First-principles data

When a surface Al atom (bonded to 3 O, and to C of the adsorbate; 0.6 Å above the adsorbate-free surface's top heavy atom) beside reacted GaEt3 (split into C4H10Ga (on Al and O) and C2H5 (on Al)) on pristine (0001) facet of α-phase Al₂O₃ (adsorption density 0.73 nm⁻²) is calculated with HSE06 ΔSCF on r2SCAN+rVV10 geometries (remark: its lab check passed, but had no case like this; other products may be lower), the ΔBE(Al 2p3/2) vs. the substrate peak is -1.02 eV.